Simulation summary

r2SCAN+rVV10//rev-vdW-DF2 run on PhMe adsorbed on Mo(110) (remark: the same calculation in rev-vdW-DF2 missed its lab check on binding energies) finished: ΔG of adsorption at 200 °C and a pressure of 10 Pa, harmonic adsorbate model = -1.51 eV, ΔG of adsorption at 300 °C and a pressure of 10 Pa, harmonic adsorbate model = -1.22 eV, ΔG of adsorption at 400 °C and a pressure of 10 Pa, harmonic adsorbate model = -0.93 eV
DFT-r2SCAN run on amorphous phase of In-Ga-Zn-O with 10:1:1 cation stoichiometry, Ga atom (with a share of the trapped electrons; neighbours O at 1.84, 1.85 and 1.94 Å; nearest metal In at 2.81 Å; 2.66 Å from the defect) at interstitial H (charge -1; as a hydroxyl; nearest metals In at 2.6 Å, Ga at 2.7 Å, In at 2.7 Å, In at 2.7 Å and In at 2.8 Å) (remark: not checked against measurements; a learned potential made the glass; it may ionize in a larger cell; metals trap two of the electrons, and in HSE06 such forms are almost never as stable as charge +1; without the cell's charged background, about 0.2 eV higher per unit of positive charge; with the core hole its sign may differ) finished: initial-state gallium 1s core-electron binding energy minus its mean value in the film without defects = 0.32 eV, change in the atom's initial-state Ga 1s binding energy on introducing the defect = 0.45 eV
PBEsol + Landauer transport run on the bcc W(110) / 3.5 B atoms per nm² / bcc W(110) junction, listed from the bottom up, close-packed rows parallel (remark: the same calculation in r2SCAN missed its lab check on sharp joins of pure metals; an idealized interface) finished: specific resistance (resistance × area) = 0.417 fΩ m², average probability of electron reflection = 27.1 %, ballistic Landauer conductance per unit area = 0.6492 ×10¹⁵ S/m²
PBEsol on rescaled r2SCAN geometries run on cubic TiN (titanium mononitride) (Fm3̄m), neutral missing Ti atom (v_Ti), referenced to elemental Ti (remark: not checked against measurements) finished: energy of formation = 3.66 eV
rev-vdW-DF2 run on NCCN adsorbed on Rh(211) finished: shortest N–Rh bond length between adsorbate and surface = 1.97 Å, shortest C–Rh bond length between adsorbate and surface = 2.03 Å, longest N-C bond length in the adsorbate = 1.34 Å, internal C-C bond length of the adsorbate = 1.43 Å
r2SCAN+rVV10 run on zinc blende GaN with Ca on 16.7% of the cation sites and Si on 16.7% of the cation sites, stress-free, one quasi-random Ga32Ca8Si8N48 cell (remark: not checked against measurements) finished: lattice parameter a = 4.550 Å
harmonic transition-state theory on optB88-vdW//rev-vdW-DF2 run on surface reaction RhF* → Rh* + F* on the Si-terminated MnP-type RhSi(011) surface (axes b < a < c) (remark: the same calculation in rev-vdW-DF2 missed its lab check on barriers; a bond is so stretched that an adsorbate may be little more than its pieces) finished: log10 of the rate constant of the forward reaction in s⁻¹ at 200 °C = 10.3, log10 of the rate constant of the forward reaction in s⁻¹ at 300 °C = 10.7, log10 of the rate constant of the forward reaction in s⁻¹ at 400 °C = 10.9
LAK on r2SCAN geometries run on amorphous phase of In-Ga-Zn-O with 4:1:1 cation stoichiometry, In atom (neighbours O at 2.05, 2.09 and 2.14 Å; nearest metal Zn at 3.14 Å; 1.86 Å from the defect) with the most spin in its sphere at an O vacancy holding one H (charge 0; as H on metal; the missing O was bonded to 1 In and 2 Ga; nearest metals In at 1.9 Å, Zn at 2.0 Å, In at 2.4 Å, In at 2.5 Å and Ga at 3.4 Å) (remark: a learned potential made the glass; the structure isn't a minimum in HSE06; this form is never the stable one in HSE06) finished: s-projected atomic spin population (PAW sphere) = 0.122 electrons, p-projected spin density integrated over the atomic PAW sphere = 0.102 electrons, l = 2 spin population in the atom's PAW augmentation sphere = -0.005 electrons
harmonic transition-state theory on rev-vdW-DF2 run on reaction I2* → 2 I* on N-terminated ε-TaN(10-11) (remark: this method missed its lab check on barriers; no saddle, as the path falls straight to the products; a reactant or product has no intact minimum) finished: common logarithm of the rate constant of the back reaction in s⁻¹ per site, at 300 °C and unit coverages = -12.2
rev-vdW-DF2//r2SCAN+rVV10 run on clean ruthenium (0001) surface, reaction [C4H7O]* + HfCp(NMe2)3 → NMe2* + [C4H7O]Hf(C5H5)(NMe2)2* (HfCp(NMe2)3 = (cyclopentadienyl)tris(dimethylamido)hafnium) at a full inhibitor layer of butanal (bound by butanal → C4H7O* + ½ H2; 3.8 per nm²), 1.57 nm² surface unit cell (remark: not checked against measurements; a product has no bond to the surface, and might desorb) finished: ΔE, separated reactants → adsorbed products = -0.33 eV
PBE0-D3(BJ) run on the gas-phase reaction SiMe3(NMe2) → SiHMe3 + MeN=CH2 (remark: not checked against measurements) finished: enthalpy of activation at 298 K (one step) = 329.7 kJ/mol, STS − S_reactants at 298 K and 1 bar, single step = -9 J/(mol K)
LAK on r2SCAN geometries run on amorphous InGaZnO₄ generated with a cooling rate of 270 K/ps, O atom (bonded to 3 Ga at 1.85 to 2.02 Å), quenched structure 4, no defects (remark: such values missed their lab check; a learned potential made the glass) finished: ¹⁷O quadrupole coupling constant (C_Q) = 4.23 MHz